First-principles data

transition-state theory on r2SCAN+rVV10 run on a-MoO3 with 4.1 OH/nm² (Mo native oxide model), H2O adsorbed on a full inhibitor layer of ethanol (bound by EtOH + OH* → C2H5O* + H2O; 3.4 per nm²), surface cell area 1.46 nm² (remark: this method missed its lab check on layers' densities and losses; one patch of a glass that a learned potential made) finished: Arrhenius activation energy for molecular desorption (250 °C) = 0.39 eV, log10 of the pre-exponential factor for molecular desorption in s⁻¹ at 250 °C = 16.3, decadic logarithm of the molecular desorption rate constant in s⁻¹ at 150 °C = 11.6, decadic logarithm of the molecular desorption rate constant in s⁻¹ at 250 °C = 12.5, decadic logarithm of the molecular desorption rate constant in s⁻¹ at 350 °C = 13.1
transition-state theory on rev-vdW-DF2//r2SCAN+rVV10 run on amorphous HfO2 with 6.7 OH per nm², reaction O-H* + Si3H8 → O-SiH2(SiH3)* + SiH4, 1.19 nm² cell, gas at 10 Pa (remark: this method missed its lab check on sticking probabilities; one patch of a glass that a learned potential made; with estimated vibrations) finished: log10(k/s⁻¹) from the adsorbed state at 250 °C = 0.3
transition-state theory on optB88-vdW//r2SCAN+rVV10 run on native cobalt oxide, modelled as wurtzite CoO(0001) with 5.7 bridging OH/nm², MoO2Cl2 adsorbed on a full inhibitor layer of 3-hexyne (bound by hexyne + H* → C6H11*; 2.8 per nm²), surface cell area 1.40 nm² (remark: not checked against measurements; this method nearly closes the oxide's gap; with estimated vibrations) finished: decadic logarithm of the molecular desorption rate constant in s⁻¹ at 250 °C = 11.5, decadic logarithm of the molecular desorption rate constant in s⁻¹ at 400 °C = 12.7
transition-state theory on rev-vdW-DF2//r2SCAN+rVV10 run on clean Mo(110), H2 adsorbed on a full inhibitor layer of methanesulfonic acid (bound by MeSO3H → CH3SO3* + ½ H2; 5.9 per nm²), cell footprint 1.54 nm², gas pressure set to 10 Pa (remark: r2SCAN+rVV10 missed its lab check on layers' densities and losses) finished: log10 of the equilibrium fractional coverage by the intact molecule at 250 °C, ignoring reactions = -9.0
r2SCAN+rVV10 run on pristine TiN(100), reaction AlH3(NMe3) → AlH2(NMe3)* + H* (AlH3(NMe3) = trihydrido(trimethylamine)aluminium), surface cell area 1.16 nm² (remark: this method missed its lab check on barriers; its electronic state is in doubt) finished: activation energy Ea referenced to the adsorbed state = 1.46 eV, ETS − E(separated reactants) = -0.66 eV
transition-state theory on optB88-vdW//r2SCAN+rVV10 run on methylated amorphous SiO2 (a model of SiOCH), with 2.8 Si-CH3 and 1.4 OH per nm², carrying the product of O-H* + Mo(NMe2)4 → O-Mo(NMe2)3* + HNMe2, reaction Mo(NMe2)3* + H2 → MoH(NMe2)2* + HNMe2, cell footprint 1.45 nm², gas pressure set to 10 Pa (remark: not checked against measurements; one patch of a glass that a learned potential made; the reference surface isn't in its lowest form; the reference surface relaxed to a lower form; the slab may have a lower form) finished: log10 of the probability of reaction per gas-surface collision at 250 °C = -13.7
transition-state theory on r2SCAN+rVV10 (no better than guessing on published processes) run on unpassivated Ge(100) with a p(2×2) asymmetric-dimer structure compared to a-SiO2 with 4.1 OH sites per square nanometer, initial uptake of SiCl4 with no inhibitor, partial pressure of the precursor: 10 Pa (remark: this method missed its lab check on sticking probabilities; first steps on ideal surfaces, not a film's selectivity; one patch of a glass that a learned potential made; the limits are for a further step that takes 1 s or no time; the reference surface relaxed to a lower form; the slab has a lower form; this approach missed its lab check on selectivity; uptake on bare Ge may be too low) finished: upper-bound log10 relative uptake rate on clean, unpassivated Ge with respect to SiO2 at 500 °C = 3.9, upper-bound log10 relative uptake rate on clean, unpassivated Ge with respect to SiO2 at 600 °C = 3.6
optB88-vdW//r2SCAN+rVV10 run on bare W(110), reaction [C6H12BO2]* + MoCl5 → Cl* + [C6H12BO2]MoCl4* at a full inhibitor layer of pinacolborane (bound by HBpin → BC6H12O2* + ½ H2; 2.7 per nm²), 1.48 nm² cell (remark: not checked against measurements; the top may be a constrained point on the way into the layer; the top may be too high) finished: ETS − E(separated reactants) = 0.31 eV